Calculated properties

According to r2SCAN+SOC, In3GaN4 in Pm, no. 6 has a volume of 14.5 A^3/atom. At the PET-MAD-S 1.6 (machine-learned potential) level, WC-type NbN (-1% (0001) biaxial strain) shows a lowest zone-center optical phonon frequency (negative if imaginary) of 507.6 1/cm. At the r2SCAN level, MgZn3O4 in Pmm2, no. 25 (+0.8% [100] uniaxial strain) (remark: doubtful) shows a hole eff. mass (directional harmonic avg.) of 0.718 m_0. At the PBEsol level, FeCoS2 in R-3m, no. 166 shows a volume of 12.9 A^3/atom. At the Stillinger-Weber (force field) level, wurtzite CdSe in P63mc, no. 186 (+1% [0001] uniaxial strain) (remark: without LO-TO splitting) shows a highest Γ-point phonon frequency of 259 1/cm. At the PBEsol level, Fe2NCl in P3m1, no. 156 (same cell size and shape as Co2NCl) shows an average DOS within approximately ±0.2 eV of the Fermi level of 0.961 states/eV per atom, a mean carrier speed at the Fermi energy of 1.834 10⁵ m/s, a spin polarization near the Fermi level of -20.59 % and a largest local magnetic moment (spin contribution) of 2.642 Bohr magnetons. At the HSE06@PBE level, a sheet of GeBiSbTe4 (remark: doubtful) shows a conduction band minimum below the vacuum level of 4.71 eV. At the PET-OMAD-S (machine-learned potential) level, GaAl3N4 in P-43m, no. 215 (+2% (001) biaxial strain) shows a strain energy of 6.904 meV/atom and a mean biaxial stress (tension positive) of 4.988 GPa. According to SCAN, fcc Cu has an average DOS within approximately ±0.2 eV of the Fermi level of 0.284 states/eV per atom and a mean carrier speed at the Fermi energy of 11.44 10⁵ m/s. According to rigid-ion Morse (force field), MgZn4O5 in R-3m, no. 166 has a polycrystalline shear modulus in the Voigt-Reuss-Hill approximation of 110.9 GPa, a Young's modulus (Voigt–Reuss–Hill average) of 277.6 GPa, an elastic modulus C11 of 338.4 GPa, an elastic modulus C12 of 113.3 GPa, an elastic modulus C13 of 106.1 GPa and an elastic modulus C33 of 345.6 GPa. According to PBE, VRe7GeSi13 in Cm, no. 8 has a unit-cell edge length a of 23.29 Å, a b of 3.151 Å, a c of 8.403 Å and a lattice angle β of the conventional cell of 92.40 degrees. According to PBEsol, Ag2CuSn in Pm, no. 6 (+1.2% (001) biaxial strain) (remark: doubtful) has a strain energy of 1.378 meV/atom. At the vdW-DF-cx level, WSeO6 in P4/mmm (at 3 GPa) shows a calculated VBM–CBM gap of 0.00 eV. At the SevenNet-0 (machine-learned potential) level, ZrTiSi4 in Amm2, no. 38 (+2.4% (001) biaxial strain) shows a strain energy of 11.69 meV/atom and a mean biaxial stress (tension positive) of 4.832 GPa. According to LDA, Ni4GeSi3 in Pm, no. 6 (+0.75% [001] uniaxial strain) has a calculated VBM–CBM gap of 0.00 eV. According to EAM (force field), Ti2WMoAl12 in I4/mmm, no. 139 (remark: doubtful: it relaxed to a cell whose proportions differ from the given one's by over 8%) has a lowest zone-center optical phonon frequency (negative if imaginary) of 55.84 1/cm.